{"formula": "FeGeSi30", "sg": "P1, No. 1", "xc": "DFT-r2SCAN", "energy of formation [eV/atom]": 0.1}
{"formula": "Al6Zr10O", "sg": "P-31m, No. 162", "xc": "DFT-r2SCAN", "energy of formation [eV/atom]": -0.7}
{"formula": "Sr2Zn3Ge", "sg": "Pmm2", "xc": "r²SCAN+rVV10", "energy of formation [eV/atom]": -0.4}
{"formula": "Al3Zr7C9", "sg": "P6_3/mmc, No. 194", "case": "no spin", "xc": "DFT-r2SCAN", "energy of formation [eV/atom]": -0.8}
{"formula": "VPt5", "sg": "Cmmm", "xc": "OFR2", "energy of formation [eV/atom]": -0.4}
{"formula": "GaCd7Cu16O32", "sg": "I-4, No. 82", "xc": "r²SCAN+U", "energy of formation [eV/atom]": -0.9}
{"formula": "Sn5Bi2S8", "sg": "P-3m1, No. 164", "xc": "HSE06+D3", "energy of formation [eV/atom]": -0.4}
{"formula": "Zn2Cu2Li", "sg": "Cmcm, No. 63", "xc": "DFT-r2SCAN", "energy of formation [eV/atom]": -0.1}
{"formula": "Sn2NiNb4", "sg": "I4/mcm, No. 140", "xc": "DFT-r2SCAN", "energy of formation [eV/atom]": -0.1}
{"formula": "RhLaI", "sg": "P-3m1, No. 164", "xc": "r²SCAN+rVV10", "energy of formation [eV/atom]": -1.2}
{"formula": "IrScLa", "sg": "P4/nmm, No. 129", "xc": "r²SCAN+rVV10", "energy of formation [eV/atom]": -0.7}
{"formula": "Ba2PdCu", "sg": "R3m", "xc": "r²SCAN+rVV10", "energy of formation [eV/atom]": -0.3}